crystal, space group, system, theory, remark, WF [eV], experiment
Al₂Cu, #164, "(112̄0) surface plane, slab thickness = 5.7 Å", DFT (r2SCAN), -, 4.48, -
HfNbSe₄, -, "bromine on the selenium site (next to 1 Hf and 2 Nb) in a sheet, Br doping level: 4.17%", DFT (PBE), "doubtful: the cells may differ in a second way, such as a distortion that only some of them made, so their differences needn't come from the stated change", 5.21, -
WPb₂, #180, "(0001) surface plane, slab thickness = 10.2 Å", DFT-LDA, -, 4.28, -
MnGaGe, #129, "(100) surface plane, slab thickness = 7.9 Å", DFT (PBE), -, 4.53, -
Au₃Ag, #12, "(010) surface plane, slab thickness = 7.2 Å", PW91, -, 4.51, -
Ag₃Sn, -, "thin (100)-oriented layer, ~7 Å thick, outermost Ag replaced by Cu", DFT (PBE), -, 4.39, -
LaCu₂Sn₂, #129, "(100) surface plane, slab thickness = 4.5 Å", DFT (PBEsol), -, 4.10, -
GeBiSbTe₄, #160, "nanosheet, thickness of 2 layers", DFT-LDA, doubtful, 4.51, -
TiSeTe, -, nanosheet, DFT (PBEsol), -, 5.22, -
Au₃Bi, #59, "(100) surface plane, slab thickness = 4.6 Å", RPBE, -, 4.95, -
MnP-type CoAs, -, "(001) surface plane, slab thickness = 8.8 Å", DFT-LDA, -, 4.98, -
NiSi₂, #225, "(110) surface plane, slab thickness = 11.5 Å", DFT (PBE), -, 4.61, NiSi2 (Fm-3m): work function 5.03 eV
PdPtGe2, Pmn21, "(100) surface, 3.6 Å film", DFT (PBE), -, 4.86, -
NbWMoS6, Cm, "sheet, 2 layers", r2SCAN+rVV10, -, 6.04, -
YCI, C2/m, "sheet, 2 layers", DFT-LDA, -, 4.66, -
NbWMo₂S₈, #6, "nanosheet, thickness of 2 layers", RPBE, -, 5.80, -